DFT results

trigonal Fe5Ge3Mn (P-31m)
functional: r2SCAN
site moments (Ge): -0.06 μB

monoclinic C4H10Cl2N10Zn (C2/c)
functional: r2SCAN+rVV10
energy above hull: 203 meV/atom
cohesive energy: 4.15 eV/atom
density: 1.94 g/cm³

tetragonal As2CuSc (I4/mmm)
functional: r2SCAN
resistivity times mean free path along worst axis: 139 ×10⁻¹⁶ Ω m²

MnCm6Si2S14 (P3)
functional: r2SCAN
hole mass (in the ab plane): 8.2 m_e
hole mass (along c): 29 m_e

tetragonal O5Sc2Sr2 (P4/mmm)
functional: r2SCAN
electron mass (in the ab plane): 0.89 m_e
electron mass (along c): 0.65 m_e

tetragonal AsO25Ta9 (I-4)
functional: r2SCAN
theoretical band gap: 3.32 eV

BAM (aluminum magnesium boride)
functional: r2SCAN
quadrupole coupling size (Al): 11.6 MHz
highest NQR line (Al): 3.10 MHz

Fe3ZnC (R-3m)
functional: r2SCAN
volume: 11.3 Å³ per atom

orthorhombic In2Mg7Ni2 (Immm)
functional: r2SCAN
plasma frequency: 5.53 eV
rms Fermi velocity: 8.46 ×10⁵ m/s
resistivity times mean free path: 14.2 ×10⁻¹⁶ Ω m²
lowest plasma frequency: 5.16 eV
highest plasma frequency: 5.90 eV
resistivity times mean free path along best axis: 12.5 ×10⁻¹⁶ Ω m²

monoclinic AlAu3Ba3 (C2/m)
functional: r2SCAN
nearest neighbours (Au–Al): 2.56 Å
nearest neighbours (Au–Au): 3.07 Å
nearest neighbours (Ba–Au): 3.35 Å

cubic Cd8SeTe7 (F-43m)
functional: r2SCAN+rVV10
gap slope with pressure: 50.6 meV/GPa
theoretical gap slope with log volume: -2.22 eV
hydrostatic bulk modulus: 43.8 GPa

Sc2RuIn2 (I4/mmm)
functional: r2SCAN
wavelength (dip in reflectance): 430 nm
reflectance (dip in reflectance): 57 %